DFT results

At the DD-r2SCANH with spin-orbit coupling level, Ca4GeN4 (No. 15) shows a bandgap difference (lowest direct − fundamental, DD-r2SCANH) of 0.01 eV.

At the DD-r2SCANH with spin-orbit coupling level, Si3As4 (No. 215) shows a bandgap difference (lowest direct − fundamental, DD-r2SCANH) of 0.03 eV.

According to DD-r2SCANH with spin-orbit coupling, beta-Zn2P2O7 (C2/m) has a bandgap difference (lowest direct − fundamental, DD-r2SCANH) of 0.62 eV.

At the DD-r2SCANH with spin-orbit coupling level, Al2Zn3Te6 (No. 146) shows a bandgap difference (lowest direct − fundamental, DD-r2SCANH) of 0.00 eV.

At the DD-r2SCANH with spin-orbit coupling level, AlGeO3 (No. 162) shows a bandgap difference (lowest direct − fundamental, DD-r2SCANH) of 0.00 eV.

According to DD-r2SCANH, BeLiN (No. 14) has a bandgap difference (lowest direct − fundamental, DD-r2SCANH) of 0.27 eV.

At the DD-r2SCANH with spin-orbit coupling level, K2Ga2Sb2O7 (P-3m1) shows a bandgap difference (lowest direct − fundamental, DD-r2SCANH) of 0.33 eV.

According to DD-r2SCANH with spin-orbit coupling, CuIn4AlSe8 (P-42m) has a bandgap difference (lowest direct − fundamental, DD-r2SCANH) of 0.00 eV.

At the DD-r2SCANH with spin-orbit coupling level, GaMgLaO4 (No. 62) shows a bandgap difference (lowest direct − fundamental, DD-r2SCANH) of 0.05 eV.

According to DD-r2SCANH, TbKSe4 (No. 125) (remark: 4f levels left out) has a bandgap difference (lowest direct − fundamental, DD-r2SCANH) of 0.99 eV.

According to DD-r2SCANH with spin-orbit coupling, CuSbS3 (No. 148) has a bandgap difference (lowest direct − fundamental, DD-r2SCANH) of 0.04 eV.

At the DD-r2SCANH with spin-orbit coupling level, Mg4TeS3 (R3m) shows a bandgap difference (lowest direct − fundamental, DD-r2SCANH) of 0.00 eV.

According to DD-r2SCANH with spin-orbit coupling, CuLaO2 (No. 156) has a bandgap difference (lowest direct − fundamental, DD-r2SCANH) of 0.08 eV.

At the DD-r2SCANH level, K3VO4 (I-42m) shows a bandgap difference (lowest direct − fundamental, DD-r2SCANH) of 0.06 eV.

According to DD-r2SCANH with spin-orbit coupling, AlInSrTe4 (No. 125) has a bandgap difference (lowest direct − fundamental, DD-r2SCANH) of 0.19 eV.

According to DD-r2SCANH with spin-orbit coupling, La2Ca3Ge3O12 (No. 230) has a bandgap difference (lowest direct − fundamental, DD-r2SCANH) of 0.00 eV.

According to DD-r2SCANH with spin-orbit coupling, Mg2SrAs2 (No. 164) has a bandgap difference (lowest direct − fundamental, DD-r2SCANH) of 0.47 eV.

At the DD-r2SCANH with spin-orbit coupling level, CdSe2O5 (C2/c) shows a bandgap difference (lowest direct − fundamental, DD-r2SCANH) of 0.10 eV.

According to DD-r2SCANH with spin-orbit coupling, GaGeBr (No. 63) has a bandgap difference (lowest direct − fundamental, DD-r2SCANH) of 0.00 eV.

At the DD-r2SCANH with spin-orbit coupling level, In2Mg2Te5 (No. 164) shows a bandgap difference (lowest direct − fundamental, DD-r2SCANH) of 0.00 eV.